{"compound": "CaCdO8S2(010) surface", "space_group": "#38", "system": "10.4 Å film", "method": "HSE06@PBE", "ionization energy [eV]": 8.91}
{"compound": "IrO4Ru", "space_group": "#113", "system": "neutral ruthenium on the iridium site (RuIr), 24-atom cell, from the pure elements", "method": "DFT (r2SCAN)", "remark": "doubtful", "formation energy [eV]": -0.84}